Task: estimate the r2SCAN on HSE06 geometries result for the Be_C–Ge_C pair in cubic diamond (carbon) (charge -1, spin 1/2, about C3v symmetry, nucleus: C with 4 C at 1.52 to 1.56 Å, 2.67 Å from the atom with the most spin, mean of 3 alike) (remark: in a test radical the isotropic part was over 25% off the all-electron value).
Answer: isotropic HFCC for ¹³C 10.5 MHz and ¹³C anisotropic hyperfine parameter b (A∥ = a + 2b) 1.93 MHz

Task: estimate the HSE06 result for the Mg_Si defect in 3C-silicon carbide in No. 216 (3C polytype, charge +1, spin 3/2, about Td symmetry, nucleus: C with 4 Si at 1.88 to 1.89 Å, 2.92 Å from the atom with the most spin, mean of 12 alike).
Answer: isotropic HFCC for ¹³C 3.29 MHz, ¹³C anisotropic hyperfine parameter b (A∥ = a + 2b) 1.96 MHz, local spin population from Voronoi analysis 0.051 electrons, atomic s spin population ρs (PAW sphere) 0.002 electrons and net p-electron spin within the atom's projector augmented-wave sphere 0.031 electrons